DFT results

| crystal | symmetry | system | theory | remark | result |
|---|---|---|---|---|---|
| Nb7Ir6 intermetallic | R-3m | Va_Ir×, 52-atom host supercell, Ir-rich regime | r²SCAN | - | E_form 2.8 eV |
| SrCaNi4Sn2 | P-6m2 | Ga substituting for Sn, 1 in 8 | r²SCAN | - | a-axis lattice constant 4.312 Å; cell length c 10.14 Å; mean dopant-site bond length (CN = 6) 2.429 Å; lattice volume change on a per-atom basis -1.113 % |
| ordered FrBr0.4I0.6(110) surface | C2/m | slab thickness = 20.3 Å | GGA-PBEsol | - | computed Eg 3.3 eV |
| TiCoAgAl intermetallic | P4mm | (110)-oriented surface, slab thickness = 8.0 Å | SOGGA | doubtful: it includes the strain energy of another functional's geometry | surface energy per unit area 1.8 J m-2 |
| Co3Ni5 | Pmm2 | neutral Co vacancy (site 3 of 3), 32-atom cell, Co-rich | MACE-MPA-0 (machine-learned potential) | - | E_form 1.6 eV |
| Cd6ZnHgS6Te2 | P1 | - | LMBJ | - | computed Eg 1.4 eV |
| K2P2O5F2 | C2/c | Va_K×, simulation box of 44 atoms | GGA-PBEsol | - | total magnetic moment per cell 1 Bohr magnetons; maximum local spin moment 0.084 Bohr magnetons |
| LaAg8Zn4 intermetallic | C2/m | C_i×, simulation box of 26 atoms | GGA-PBEsol | - | near-Fermi-level density of states (DOS, window half-width ≈ 0.4 eV) 0.371 states/eV per atom |